First-principles data

crystal	symmetry	functional	Hf–neighbour distance averaged over the 12 closest atoms [angstrom]
La6Hf2Sc	Immm	r²SCAN	3.499
HfZr2Tl6Ga3	Fmmm	GGA-PBEsol	3.123